DFT results

| compound | system | method | remark | O K-edge XAS peak cross-section (1st of 2 peaks) [Mb] | cross section at the 2nd of 2 maxima in the O K-edge NEXAFS [Mb] |
|---|---|---|---|---|---|
| InGaZnO4 (amorphous, quench rate = 270 K/ps) | O atom (of a hydroxyl; neighbours In at 2.15 Å (which has 5 O), In at 2.19 Å (6 O); H at 0.972 Å; 0.97 Å from the defect) at interstitial H (charge +1; as a hydroxyl; nearest metals Zn at 2.6 Å, In at 2.6 Å, In at 2.7 Å, Ga at 3.4 Å and Ga at 3.4 Å), 1 eV broadening, energy scale calibrated to ZnO's measured peak | r2SCAN with a full core hole | not checked against measurements; a learned potential made the glass | 1.49 | 0.93 |